{"formula": "tetragonal TaAuAl₂", "sg": "P4/mmm, no. 123", "xc": "r²SCAN", "plasma frequency [eV]": 4.82, "rms electron group velocity at EF [×10⁵ m/s]": 6.70, "product of resistivity and mean free path [×10⁻¹⁶ Ω m²]": 16.4, "min. plasma freq. [eV]": 4.55, "maximum plasma frequency [eV]": 5.32, "resistivity–mean free path product along the best axis [×10⁻¹⁶ Ω m²]": 11.8}